Simulation summary

ScF₃(100), fivefold site, reaction Sc(OiPr)2* + F* + iPrOH(g) → Sc(OiPr)3* + HF(g) at a top Sc atom (originally bonded to 5 F), 1.62 nm² supercell; RPBE//r²SCAN+rVV10 (remark: not checked against measurements; a state may be metastable; includes a rearrangement of the surface); reaction energy of the ligand's uptake 1.67 eV
(100) face of β-ZrF₄, reaction Zr(N2H4)* + N2H4(g) → Zr(N2H4)2* at a top Zr atom (originally bonded to 6 F), 1.54 nm² supercell; rev-vdW-DF2//r²SCAN+rVV10 (remark: not checked against measurements; a state may be metastable); reaction energy of the ligand's uptake -1.01 eV